Relaxed structures from a DFT study of interstitial H near the interface of Al2SiO5 on GaN(0001)

They can include metastable forms and reference structures, such as a clean host or a free molecule. Learned potentials proposed many of the starting structures, and made any amorphous part.

A periodic cell (Al60Ga150H9N150O152Si30, charge -1), relaxed in HSE06:
551
Lattice="11.037 11.47 0 -11.92 11.47 0 0.5053 -0.5656 23.5528" pbc="T T T"
N 0.488 1.655 0.045
N 4.984 6.276 0.009
N -4.231 8.59 0.037
N 7.251 8.607 0.047
N -8.319 12.387 0.039
N 3.156 12.394 0.035
N 2.721 3.959 0.105
N -3.379 5.551 0.054
N -1.18 7.844 0.075
N -10.471 10.13 0.052
N 1.001 10.135 0.058
N -2.092 10.867 0.082
N 9.393 10.876 0.067
N 0.035 13.128 0.067
N 2.264 15.427 0.102
N -3.83 17.02 0.092
N -1.625 19.316 0.081
Ga 8.041 12.225 0.443
Ga -3.873 3.725 0.503
Ga -3.457 12.19 0.494
Ga -6.523 12.957 0.499
Ga 4.957 12.964 0.49
Ga 3.205 18.993 0.535
Ga -0.774 2.991 0.627
Ga 1.444 5.294 0.646
Ga -1.59 6.006 0.616
Ga -4.771 6.812 0.615
Ga 3.652 7.532 0.551
Ga -5.617 9.821 0.556
Ga 5.864 9.835 0.561
Ga -8.649 10.549 0.597
Ga 2.83 10.553 0.598
Ga -4.331 15.2 0.557
Ga -7.389 15.98 0.6
Ga 4.087 15.968 0.567
Ga 0.991 16.767 0.64
Ga -2.036 17.479 0.629
Ga -5.209 18.3 0.633
Ga 0.6 8.329 0.671
Ga -2.537 9.075 0.718
Ga -11.798 11.381 0.711
Ga -0.327 11.377 0.724
Ga -9.667 13.656 0.69
Ga 1.809 13.656 0.695
Ga -1.224 14.467 0.654
Ga 0.156 19.8 0.667
Ga -2.976 20.56 0.721
N 8.041 12.17 2.449
N -3.868 3.739 2.488
N -7.856 7.559 2.534
N 3.627 7.562 2.548
N -5.626 9.879 2.525
N 5.858 9.885 2.531
N -3.447 12.159 2.479
N -6.517 12.914 2.485
N 4.963 12.918 2.473
N -4.313 15.211 2.527
N 4.079 15.964 2.544
N -0.778 2.978 2.58
N 1.438 5.293 2.591
N -1.645 6.038 2.569
N -4.749 6.806 2.574
N 0.57 8.334 2.6
N -2.528 9.1 2.635
N -8.714 10.617 2.56
N 2.766 10.62 2.561
N -11.816 11.38 2.632
N -0.342 11.38 2.64
N -9.62 13.661 2.617
N 1.857 13.661 2.619
N -1.224 14.45 2.6
N -7.399 15.968 2.569
N 0.993 16.765 2.591
N -2.087 17.512 2.584
N -5.188 18.284 2.593
N 0.128 19.804 2.6
N -2.966 20.577 2.64
Ga 5.407 14.699 3.148
Ga 0.536 1.701 3.247
Ga -2.559 2.47 3.158
Ga 2.76 3.993 3.201
Ga -0.328 4.762 3.208
Ga -3.427 5.52 3.169
Ga -6.527 6.284 3.162
Ga 4.955 6.29 3.181
Ga 1.895 7.062 3.237
Ga -1.199 7.817 3.228
Ga -4.32 8.59 3.196
Ga 7.164 8.599 3.208
Ga -7.393 9.338 3.176
Ga 4.091 9.343 3.179
Ga -10.469 10.119 3.24
Ga 1.012 10.119 3.237
Ga -2.126 10.899 3.22
Ga 9.355 10.909 3.214
Ga -5.202 11.655 3.169
Ga 6.289 11.664 3.155
Ga -8.27 12.394 3.201
Ga 3.214 12.397 3.196
Ga -3.005 13.937 3.178
Ga -6.079 14.696 3.171
Ga 2.32 15.466 3.192
Ga -0.771 16.238 3.219
Ga -3.869 16.997 3.19
Ga 1.449 18.533 3.237
Ga -1.641 19.293 3.237
Ga 0.093 13.172 3.253
N -2.552 2.467 5.119
N -3.43 5.526 5.128
N -6.533 6.293 5.125
N 4.949 6.293 5.142
N -4.326 8.598 5.148
N -7.409 9.356 5.143
N 4.076 9.355 5.145
N -5.203 11.657 5.132
N 6.286 11.659 5.124
N -2.996 13.937 5.134
N -6.086 14.702 5.133
N 5.398 14.704 5.112
N -3.872 16.998 5.148
N 0.542 1.699 5.194
N 2.747 3.989 5.158
N -0.331 4.759 5.153
N 1.874 7.064 5.178
N -1.209 7.834 5.171
N 7.161 8.6 5.162
N -10.489 10.128 5.189
N 0.993 10.129 5.182
N -2.116 10.899 5.164
N 9.367 10.9 5.165
N -8.29 12.405 5.162
N 3.196 12.406 5.155
N 0.099 13.171 5.197
N 2.305 15.462 5.152
N -0.775 16.233 5.165
N 1.428 18.537 5.183
N -1.651 19.306 5.184
Ga 0.096 -0.081 5.833
Ga 2.31 2.215 5.821
Ga -0.79 2.978 5.782
Ga -3.877 3.738 5.756
Ga 4.509 4.513 5.782
Ga 1.435 5.273 5.791
Ga -1.659 6.037 5.762
Ga -4.77 6.802 5.754
Ga 6.709 6.807 5.772
Ga -7.834 7.572 5.793
Ga 3.645 7.572 5.801
Ga 0.562 8.346 5.816
Ga -2.557 9.106 5.776
Ga 8.927 9.111 5.797
Ga -5.653 9.872 5.785
Ga 5.832 9.875 5.787
Ga -8.724 10.626 5.827
Ga 2.761 10.624 5.818
Ga -0.346 11.385 5.822
Ga -3.442 12.165 5.792
Ga 8.044 12.167 5.793
Ga -6.531 12.928 5.787
Ga 4.957 12.93 5.773
Ga 1.874 13.683 5.809
Ga -1.233 14.451 5.788
Ga -4.324 15.21 5.77
Ga 4.074 15.981 5.764
Ga 0.993 16.744 5.793
Ga -2.102 17.512 5.778
Ga 0.115 19.819 5.83
N -0.788 2.979 7.73
N -3.882 3.736 7.71
N 4.491 4.518 7.738
N 1.433 5.28 7.732
N -1.65 6.043 7.701
N -4.782 6.806 7.705
N 6.699 6.807 7.724
N -7.841 7.574 7.74
N 3.635 7.57 7.747
N -2.562 9.11 7.722
N -5.666 9.88 7.739
N 5.821 9.878 7.743
N -3.439 12.168 7.741
N 8.051 12.167 7.746
N -6.552 12.938 7.737
N 4.94 12.94 7.723
N -1.232 14.453 7.738
N -4.33 15.209 7.724
N 4.058 15.985 7.718
N 0.99 16.751 7.741
N -2.096 17.515 7.72
N 0.085 -0.082 7.799
N 2.294 2.217 7.792
N 0.57 8.367 7.761
N 8.928 9.111 7.752
N -8.74 10.629 7.796
N 2.748 10.625 7.781
N -0.36 11.383 7.784
N 1.861 13.68 7.779
N 0.12 19.839 7.784
Ga -0.325 4.761 8.345
Ga -3.431 5.54 8.285
Ga -1.211 7.842 8.318
Ga -4.332 8.593 8.341
Ga 6.271 11.674 8.348
Ga -3.877 17.009 8.308
Ga 0.515 1.709 8.413
Ga -2.544 2.485 8.378
Ga 2.735 4.018 8.418
Ga -6.543 6.287 8.387
Ga 4.935 6.29 8.406
Ga 1.875 7.057 8.394
Ga 7.151 8.592 8.361
Ga -7.42 9.339 8.431
Ga 4.063 9.333 8.429
Ga -2.139 10.879 8.408
Ga 9.35 10.884 8.436
Ga -5.217 11.675 8.353
Ga -8.296 12.41 8.431
Ga 3.199 12.4 8.41
Ga 0.077 13.173 8.387
Ga -2.994 13.952 8.375
Ga -6.11 14.724 8.37
Ga 5.379 14.725 8.36
Ga 2.307 15.481 8.389
Ga -0.774 16.236 8.354
Ga 1.439 18.536 8.386
Ga -1.654 19.303 8.361
Ga 0.987 10.146 8.457
Ga -10.499 10.151 8.483
N -3.412 5.56 10.206
N -1.188 7.85 10.236
N -3.861 17.019 10.232
N -2.537 2.507 10.339
N -0.316 4.755 10.278
N 1.86 7.053 10.322
N -4.349 8.587 10.277
N 7.14 8.582 10.3
N -5.23 11.707 10.28
N 6.261 11.704 10.273
N -2.984 13.97 10.337
N -6.124 14.741 10.317
N 5.368 14.746 10.312
N -0.764 16.231 10.303
N 4.481 17.735 10.346
N 1.437 18.532 10.318
N -1.628 19.287 10.294
N 0.486 1.712 10.377
N 2.709 4.026 10.388
N 4.924 6.273 10.364
N -7.427 9.312 10.387
N 4.059 9.301 10.383
N -2.183 10.877 10.379
N 9.313 10.884 10.42
N -8.311 12.412 10.406
N 3.197 12.397 10.382
N 0.054 13.172 10.351
N 2.288 15.482 10.358
N -10.517 10.187 10.5
N 0.972 10.189 10.46
Ga -3.883 3.813 10.846
Ga -1.628 6.071 10.775
Ga -4.77 6.794 10.84
Ga -2.104 17.514 10.848
Ga 2.253 2.234 10.94
Ga 6.708 6.79 10.88
Ga 0.552 8.341 10.921
Ga -5.647 9.891 10.9
Ga 5.832 9.888 10.903
Ga 4.961 12.948 10.948
Ga 1.838 13.68 10.883
Ga -4.34 15.268 10.859
Ga 0.121 19.803 10.941
Ga -0.789 3.037 11.014
Ga 4.476 4.52 11.043
Ga 1.382 5.314 11.037
Ga -2.574 9.032 10.968
Ga 8.906 9.037 11.002
Ga -0.447 11.411 11.028
Ga -3.493 12.194 10.96
Ga 7.987 12.203 10.962
Ga -6.54 12.948 10.957
Ga -1.23 14.482 10.97
Ga 4.046 15.983 11.041
Ga 0.976 16.778 10.956
Ga 0.005 -0.03 11.093
Ga -7.858 7.527 11.102
Ga 3.595 7.522 11.114
Ga -8.682 10.61 11.124
Ga 2.801 10.597 11.108
H -2.434 8.719 12.459
H -2.862 20.194 12.49
O -1.628 5.83 12.588
O -4.635 6.443 12.626
O -5.502 10.305 12.623
O 6.018 10.335 12.616
O -3.892 3.874 12.704
O 0.855 8.238 12.714
O 1.779 13.549 12.744
O -4.379 15.291 12.707
O -2.144 17.131 12.687
O -5.051 17.911 12.663
O 0.471 19.649 12.747
O 2.168 2.158 12.814
O -3.595 12.535 12.835
O 7.888 12.564 12.835
O -6.495 13.278 12.825
O 5.022 13.308 12.815
O -0.422 3.183 12.904
O 4.164 4.174 12.907
O 1.085 5.431 12.921
O 3.472 7.06 12.875
O -8.209 10.532 12.898
O 3.287 10.466 12.877
O -0.861 11.838 12.878
O -0.824 14.624 12.875
O 3.695 15.618 12.912
O 0.723 16.918 12.856
O 3.097 18.543 12.877
O -0.376 0.416 12.976
Al -3.209 5.53 13.363
Al -4.826 13.72 13.43
Al 6.681 13.771 13.428
Al 0.152 13.231 13.498
Al -0.802 16.297 13.486
Al -3.742 16.897 13.501
Al 0.555 1.87 13.636
Al -8.084 13.726 13.632
Al 3.41 13.69 13.605
Al -0.501 4.836 13.678
Al 2.127 6.553 13.843
Al 1.704 18.099 13.793
Al -2.436 11.612 13.877
Al 9.035 11.64 13.883
O -3.37 10.055 14.02
O 8.131 10.066 14.04
Si -5.053 10.041 14.108
Si 6.448 10.066 14.106
Al -5.141 7.013 14.244
Si 0.514 8.793 14.176
Si 0.084 20.267 14.186
Al 6.387 7.054 14.278
Si 4.355 4.758 14.436
O -10.179 10.183 14.435
Si -8.676 10.84 14.392
Si 2.851 10.779 14.381
Si 3.822 16.21 14.445
O -2.181 4.621 14.521
O -1.014 8.932 14.502
O 1.335 10.16 14.455
O -1.443 20.333 14.512
O -3.368 6.997 14.587
O -5.554 8.607 14.627
O 5.921 8.64 14.624
O -3.778 18.51 14.624
O -8.639 12.417 14.674
O 2.986 12.352 14.652
O 5.663 5.567 14.798
O 5.112 17.043 14.808
Al -2.655 8.602 14.861
Al 8.827 8.635 14.928
O -3.158 15.941 14.852
O 1.085 7.486 15.045
O 3.079 5.557 15.106
O -4.776 13.826 15.104
O 6.709 13.971 15.108
O -7.72 14.723 15.123
O 3.638 14.703 15.14
O 2.502 16.961 15.096
O 0.708 18.985 15.063
O -5.461 11.149 15.176
O 6.029 11.168 15.177
O 0.303 13.13 15.167
O -0.74 16.708 15.263
O 0.58 1.992 15.404
O 0.089 5.024 15.466
O -2.21 12.152 15.466
O 9.215 12.181 15.455
O -7.954 10.343 15.832
O 3.539 10.256 15.839
Si -2.168 16.202 16.023
Si -2.321 4.746 16.122
O -2.91 9.154 16.439
Al -0.342 18.207 16.429
H -3.713 4.821 16.475
Al 0.109 6.625 16.472
O 8.575 9.174 16.509
Al 0.574 12.222 16.543
O -1.627 3.315 16.62
Si 6.162 13.824 16.578
Si -5.249 13.883 16.591
Al 0.972 0.887 16.722
Al 0.268 3.649 16.68
Al 5.154 11.008 16.66
Al -6.34 11.118 16.653
Al 3.143 13.814 16.723
O 2.026 3.557 16.755
O -1.742 6.163 16.802
O 4.813 12.891 16.785
O -6.632 12.993 16.841
Al -8.345 13.955 16.775
O -1.845 14.798 16.818
O 0.734 10.518 16.875
O -10.691 10.61 16.862
Al 9.054 13.009 16.914
O 1.269 14.962 16.869
Al 2.921 5.113 16.974
Al -2.458 12.763 17.006
Al 2.293 16.464 16.968
O -2.235 17.54 16.97
O 5.906 15.231 17.247
O -5.248 15.332 17.242
O 2.189 12.413 17.287
O -9.27 12.5 17.347
O -0.755 19.628 17.347
O 1.563 6.192 17.423
Al 2.627 10.616 17.386
Al -8.851 10.687 17.387
O 1.023 17.645 17.416
O -0.274 8.062 17.457
O -4.159 13.03 17.548
O 7.308 13.036 17.51
Al -0.238 14.661 17.636
O 3.94 6.637 17.716
O 6.692 6.704 17.743
O 3.461 18.018 17.683
O -0.4 1.175 17.822
O 4.098 3.929 17.788
O -4.744 6.739 17.788
O 6.455 10.033 17.793
O -4.951 10.099 17.797
O 3.422 15.257 17.83
Si 8.08 9.603 17.939
Si -3.347 9.656 17.854
O -0.643 12.815 17.853
Si -0.039 20.895 17.933
Si 0.391 9.37 17.988
O -9.445 9.043 18.146
Al -2.984 6.718 18.185
O 2.032 9.054 18.216
O -7.281 10.792 18.209
O 4.167 10.784 18.226
O -2.556 11.142 18.23
Al -3.509 18.118 18.239
O -0.141 4.048 18.45
Al 1.997 18.787 18.431
Si -6.156 6.835 18.53
Al 2.44 7.331 18.465
O 8.746 10.99 18.511
Si 5.34 6.894 18.575
Al -6.283 15.572 18.618
Al 4.977 15.452 18.667
O -3.015 8.41 18.843
O 8.368 8.307 18.892
O -2.495 5.254 19.116
O -0.604 15.531 19.091
Al -6.071 10.003 19.203
O -0.233 10.171 19.212
Al 10.229 11.543 19.214
Al -1.173 11.59 19.248
O -0.655 21.639 19.184
Si -1.492 4.012 19.311
O -6.541 8.248 19.264
O 4.963 8.286 19.341
Al 5.388 10.064 19.254
O -3.095 16.708 19.283
O -2.274 2.514 19.368
Al -4.371 13.179 19.407
Al 7.135 13.168 19.369
O -2.732 13.96 19.461
O 5.406 5.586 19.604
Si -2.13 15.507 19.642
O 4.892 16.996 19.567
O 5.775 14.246 19.667
O -5.679 14.299 19.67
O -4.816 11.549 20
O 6.549 11.575 20.009
O 1.647 18.411 20.037
O 2.107 6.955 20.065
O -0.753 0.875 20.871
O -1.214 12.345 20.904
O -1.053 3.777 20.964
O -6.119 9.98 21.061
O 5.327 10.007 21.117
O 1.489 2.554 21.343
O 2.369 4.72 21.343
O -2.06 7.259 21.316
O -5.118 7.464 21.343
O -3.437 9.816 21.348
O 8.012 9.847 21.341
O -10.132 11.079 21.313
O 1.326 11.09 21.318
O 7.308 13.484 21.309
O 0.994 14.032 21.332
O -1.745 15.254 21.27
O 1.88 16.194 21.333
O -2.517 18.758 21.33
Al -1.944 2.198 21.384
O 6.356 7.481 21.386
O -8.547 8.996 21.385
O 2.927 9.013 21.401
O -4.227 13.451 21.367
O -7.267 14.06 21.44
O 4.193 14.166 21.415
O -4.738 4.486 21.497
Al -5.809 5.846 21.509
Al 5.672 5.863 21.539
O 0.379 6.044 21.518
Si 2.414 6.357 21.52
O 4.055 6.665 21.549
Al -6.863 8.404 21.541
Al 4.616 8.411 21.545
O 0.233 8.653 21.471
Si -4.719 10.765 21.473
Si 6.732 10.794 21.482
Al -2.458 13.593 21.535
Si -5.645 14.401 21.532
Si 5.852 14.409 21.483
O -5.208 15.947 21.543
O -0.131 17.497 21.49
Si 1.972 17.826 21.496
O 3.612 18.127 21.523
O -0.2 20.111 21.473
Al 0.56 4.227 21.637
Al 0.04 15.698 21.615
Al 0.857 0.977 21.721
Al -3.533 8.098 21.682
Al 7.936 8.131 21.681
Al 3.101 3.193 21.809
Si -9.945 9.577 21.829
Si 1.527 9.584 21.837
Al 0.407 12.452 21.761
Al 2.621 14.684 21.809
Si -0.576 7.307 21.874
Si -1.033 18.781 21.879
H -2.927 5.02 22.588
H -1.579 10.223 22.618
H 9.916 10.226 22.603
H -7.868 11.825 22.574
H 3.604 11.821 22.57
H -3.37 16.47 22.626
N -4.736 11.111 23.247
N 6.747 11.134 23.252
N -1.967 1.967 23.351
N 2.331 6.52 23.404
N -2.437 13.397 23.437
N 5.902 14.149 23.395
N -5.583 14.153 23.441
N 1.88 17.989 23.382
N 0.229 4.17 23.528
N -5.993 5.702 23.533
N -6.837 8.728 23.502
N 4.641 8.735 23.518
N -0.22 15.639 23.539
